Computed values

Compound	Symmetry	Theory	Result
AgAu2In2	Pmmn	r2SCAN	shortest Au–In distance 2.75 angstrom; shortest Ag–Au distance 2.84 angstrom
Sr$_{7}$Al$_{10}$	R$\bar{3}$m	r2SCAN	shortest Al–Al bond length 2.72 angstrom; shortest Sr–Al distance 3.33 angstrom
Y$_{5}$Sn$_{3}$	I4/mcm	r2SCAN	shortest Sn–Sn bond length 3.13 angstrom; shortest Y–Y bond length 3.13 angstrom; shortest Y–Sn distance 3.15 angstrom
CuGaCrO$_{4}$	P4$_{1}$22	r2SCAN+U	shortest Ga–O distance 1.84 angstrom; shortest Cr–O distance 1.94 angstrom; shortest Cu–O distance 1.98 angstrom
Li$_{4}$Ca$_{3}$Mn$_{2}$N$_{6}$	C2/m	r2SCAN	shortest Mn–N distance 1.77 angstrom; shortest Li–N distance 1.98 angstrom; shortest Ca–N distance 2.42 angstrom
Rh$_{6}$AuGa$_{5}$	Cmmm	r2SCAN	shortest Rh–Ga distance 2.54 angstrom; shortest Rh–Au distance 2.69 angstrom
KCrCl$_{2}$F	P4/mmm	r2SCAN+U	shortest Cr–F distance 1.96 angstrom; shortest Cr–Cl distance 2.58 angstrom; shortest K–Cl distance 3.25 angstrom
SrCo2Ga2	I4/mmm	r2SCAN	shortest Co–Ga distance 2.36 angstrom; shortest Sr–Co distance 3.32 angstrom